First-principles data

PBEsol run on Cu3Sn (111) surface in Pm-3m, film 8.8 angstroms in thickness finished: vacuum work function = 4.67 eV
r2SCAN+SOC run on TiNbAlN in P-6m2, (11-20) surface, 4.5 Å film finished: vacuum work function = 3.64 eV